Calculated properties

When SnS2 (P-3m1) is measured, the ionisation energy is 6.44 eV (single crystal, 300 K, slight surface contamination, possible band bending, XPS). A (110) slab of tin disulfide (space group I-42d) (film thickness 10.2 Å) was studied in HSE06@PBE, where its ionization energy equals 7.2 eV.

Within rev-vdW-DF2, a neutral Se-on-Sb antisite in GeBiSbSe4 (space group R3m) (28-atom cell, from the pure elements) is found to have an E_form of 1.4 eV.

A sheet of HfNbSe4 (space group P2/m) (1 layer) was studied in PBE+D3(BJ), where its mean nearest-neighbour distance equals 2.624 Å, its geometric thickness (center to center of the outermost atoms) equals 3.289 Å, its lattice parameter along the a axis equals 3.568 Å and its unit cell dimension b equals 6.210 Å.

The (100) surface of Li3PS4 (space group I-42m) (11.1 Å film) was studied in PBEsol0, where its calculated bandgap equals 4.0 eV.

Within PBEsol, a (100) slab of RhCo (space group C2/m) (film thickness 4.2 Å) is found to have an electronic density of states near the Fermi level (within about 0.2 eV) of 1.145 states/eV per atom, a spin polarization near the Fermi level of -26.68 % and a maximum site-projected spin moment of 1.991 Bohr magnetons.

Within LDA, the (100) surface of tetragonal WO3 (space group P4/ncc) (7.9 Å film) is found to have an ionization energy of 8.6 eV.

A neutral In-on-Al antisite in ordered In0.5Ga0.25Al0.25P (space group I-4) (pure-element reservoirs, 32-atom supercell) was studied in PBEsol, where its E_form equals 0.9 eV.

Within PBEsol, the (010) surface of Ga2AlAsSb2 (space group Imm2) (8.5 Å film) is found to have an E_vac − E_CBM of 4.1 eV.

A (11-20) slab of hexagonal lanthanum oxysulfide (film thickness 8.0 Å) was studied in PBEsol, where its E_vac − E_CBM equals 1.7 eV.

W substituting for Mo in MoNi (space group P4/mmm) (under +1.6% of biaxial strain in the (001) plane, 12.5% W) was studied in PBEsol, where its electronic density of states near the Fermi level (within about 0.4 eV) equals 1.003 states/eV per atom.

A (110) slab of ordered Sn0.5Ge0.5O2 (space group I4_1md) (film thickness 4.6 Å) was studied in PBE, where its ionization energy equals 8.2 eV.

A (110) slab of B1 lithium chloride (film thickness 9.1 Å) was studied in PBE, where its ionization energy equals 6.7 eV.